Simulation summary

a-GaZnO (Ga:Zn = 5:1), O atom (neighbours Ga at 1.85 Å (which has 5 O), Ga at 1.87 Å (4 O), Ga at 2.02 Å (5 O); 1.45 Å from the defect) at an O vacancy (charge +2; the missing O was bonded to 3 Ga; nearest metals Ga at 1.8 Å, Ga at 2.0 Å, Ga at 2.4 Å, Ga at 3.2 Å and Ga at 3.2 Å), 1 eV broadening, energies calibrated against the measured ZnO peak | r2SCAN with half a core hole (remark: such values missed their lab check; a learned potential made the glass) | O K-edge XANES peak energy (peak 5 of 5): 545.8 eV